Calculated properties

Calculations on La2(CN2)3 (C2/m, #12) with r2SCAN meta-GGA yield a minimum matching area on Si(111) within 2% lattice mismatch of 154 Å² and a misfit strain for the best simple lattice match to Si(111) of 4.8 %.